ωB97X-D3(BJ) gives the product complex of the gas-phase ligand exchange MoF6 + AlCl3 → MoClF5 + AlCl2F (singlet) a ΔS with respect to the free reactants at 298 K and 1 bar of -168.8 J/(mol K), a length of the extra fluorine-aluminum bond connecting the two reaction partners of 1.77 Å, a F-Al Mayer bond order (extra bond between the reactants) of 0.66 and a q_Hirshfeld (first reactant fragment) of -0.02 e.

r2SCAN+rVV10 predicts that a C atom (in a molecule with no bond to the surface; bonded to 2 O and C) of intact adsorbed CF3COOH on α-cristobalite SiO2(101) with 4.9 single silanols per nm² (coverage 0.61 per nm²) has a d_min(C–O) of 1.22 Å, a C-O bond length (max) of 1.30 Å, a r(C-C) of 1.55 Å and a perpendicular height above the outermost heavy atom of the adsorbate-free substrate of 1.4 Å.

r2SCAN with HSE06 band edges gives Y on Ga's site in wurtzite GaN (P63mc) (in the growth that favours it most, with chemical potentials relative to the elements of -2.62 eV for Y and 0 eV for Ga) (remark: not checked against measurements) an E_f(q = 0, EF = E_VBM) of 1.69 eV and a ΔHf (EF = E_VBM + Eg/2) of 1.69 eV.

HSE06 (relaxed in HSE06) gives an O vacancy in amorphous InGaZnO4 (cooled at 3 K/ps) (mean over samples, Fermi level at the conduction band minimum, against ½O2) (remark: a learned potential made the glass; not checked against measurements) a lowest defect formation energy over all sites, charge state +2 of 2.24 eV and a lowest defect formation energy over all sites, charge state 0 of 2.60 eV.

r2SCAN+rVV10 predicts that the reaction Si-O + H2O → Si-OH + H-O of one molecule with one Si-O bond in amorphous carbon-doped silicon oxide (SiCOH) with a methyl/Si molar ratio of two thirds (represented by Si27C18O45H54) (at one 1.61 Å bond picked as typical, with the attacked Si bonded to 4 O, and the leaving O to 2 Si at an angle of 145° to the bond) (remark: this method missed its lab check on reaction energies; the glass is a bond-switching model) has an E(product) − E(empty glass) − E(free molecule) of 0.03 eV.

r2SCAN gives a Ga atom (neighbours O at 1.85, 1.91 and 1.93 Å; nearest metal Zn at 2.96 Å; 1.78 Å from the defect) with the most spin in its sphere at an O vacancy (charge +1; the missing O was bonded to 1 In and 2 Ga; nearest metals Ga at 1.8 Å, Ga at 2.3 Å, In at 3.3 Å, In at 3.3 Å and Ga at 3.5 Å) in amorphous In-Ga-Zn-O (In:Ga:Zn = 1:2:1) (remark: not checked against measurements; a learned potential made the glass; this method's Ga and In couplings were 30 to 70% too small in two measured radicals; the isotropic part lacks core polarization; this form is never the stable one in HSE06) an isotropic ⁶⁹Ga hyperfine interaction A_iso of 3563 MHz, a smallest-magnitude principal value of the ⁶⁹Ga hyperfine tensor of 3482 MHz, an intermediate-magnitude principal value of the ⁶⁹Ga hyperfine tensor of 3483 MHz and a ⁶⁹Ga hyperfine coupling Azz (largest-magnitude principal value) of 3725 MHz.

rev-vdW-DF2 predicts that Cu(CF3C(O)CC(CF3)O)(vtms) adsorbed on Al-terminated θ-CuAl2(001) (vtms: vinyltrimethylsilane, SiC5H12) has a r(Cu–O) within the adsorbate of 2.20 Å, a longest oxygen-carbon bond length in the adsorbate of 1.52 Å and a longest carbon-fluorine bond length in the adsorbate of 1.38 Å.

r2SCAN+rVV10 gives polar orthorhombic (Pca21) ZrO2 with Ga on 6.25% of the cation sites, Sc on 6.25% of the cation sites and compensating vacancies on 3.12% of the O sites (stress-free, one quasi-random Zr28Ga2Sc2O62 cell) (remark: the polar phase is strongly distorted) an ECN of O of 3.3 and a mean bond distance of O to its bonded neighbours of 2.119 Å.